Calculated properties

The Zn_{Ti} defect in cubic STO (space group Pm-3m, cubic) was studied in hybrid DFT (HSE06) (remark: a charge may not be stable; a further charge may be stable), where its highest stable charge equals 0.00 e.